WC gives the (010) surface of ZnAl3 in C2/m (8.4 Å film) (remark: doubtful: it includes the strain energy of another functional's geometry) a surface energy of 1.02 J/m2.
SevenNet-0 (machine-learned potential) gives the (11-20) surface of Cd4ZnSeTe4 in R3m (8.9 Å film) a surface energy of 0.16 J/m2.
HSE06 predicts that the (1 0 0) face of tetragonal SrIr₂Si₂ in P4/nmm (thickness t = 8.3 Å) (remark: doubtful: it includes the strain energy of another functional's geometry) has a surface energy of 1.42 J/m2.
GAM predicts that the (0 1 0) face of orthorhombic SiS₂ in Pna2₁ (thickness t = 11.6 Å) has a surface energy of 0.50 J/m2.